{"compound": "Cu₆GeMg", "space_group": "P4/mmm", "method": "hybrid DFT (HSE06)", "remark": "doubtful: it relaxed to a cell whose proportions differ from the given one's by over 8%", "lowest zone-center optical phonon frequency (negative if imaginary) [cm^-1]": 95.93}